Simulation summary

* surface reaction RuO₃(OH)_ads → RuO₄_ads + H_ads on single-crystal Ru(0001): rev-vdW-DF2 O-H distance in the transition state (breaking bond) 1.47 Å, magnitude of the transition state's imaginary frequency (rigid slab) 1187 cm-1, net Bader charge on the adsorbate in the transition state -2.24 e, zero-point correction to the forward barrier -0.19 eV
* the reaction N(CH3)2* + H2O* → HN(CH3)2* + OH* on W(110): rev-vdW-DF2 O-H distance in the transition state (breaking bond) 0.99 Å, N-H distance in the transition state (forming bond) 2.42 Å, magnitude of the transition state's imaginary frequency (rigid slab) 113 cm-1, net Bader charge on the adsorbate in the transition state -0.49 e, zero-point correction to the forward barrier 0.00 eV
* H atom transfer from adsorbed COH to the Si-terminated CoSi₂(111) surface, leaving CO*: rev-vdW-DF2 O-H distance in the transition state (breaking bond) 1.27 Å, magnitude of the transition state's imaginary frequency (rigid slab) 1475 cm-1, net Bader charge on the adsorbate in the transition state -0.79 e, zero-point correction to the forward barrier -0.18 eV